[r2SCAN meta-GGA] tetragonal CaMnIrSi2 [#119]: G = 81.2 GPa, tensile modulus = 200 GPa, Poisson's ratio = 0.23, ρ = 6.90 g cm⁻³, B = 124 GPa, Ranganathan–Ostoja-Starzewski anisotropy index = 0.07
[r2SCAN meta-GGA] rhombohedral CoNi [#166]: E_form = 0.02 eV atom⁻¹
[r2SCAN meta-GGA] tetragonal NiAuAl2 [#123]: Bader volume averaged over Ni sites = 18.5 Å3, Bader volume averaged over Au sites = 23.4 Å3, Bader volume averaged over Al sites = 6.7 Å3
[r²SCAN+rVV10] hexagonal Sr3PdSn3Bi2 [#189]: volume-normalized absorption cross section of a small nanosphere in water (400–700 nm) = 15 μm²/μm³, volume-normalized absorption cross section of a small nanosphere in water (700–1350 nm) = 9.7 μm²/μm³